Calculated properties

rVV10 predicts that Hf2SnSTe4Se (space group P1) has a density of states within about 0.4 eV of the Fermi level of 0.476 states/eV per atom and an energy of mixing from Hf2SnSSe5 and Hf2SnSTe5 in the Cm structure of 4.315 meV/atom.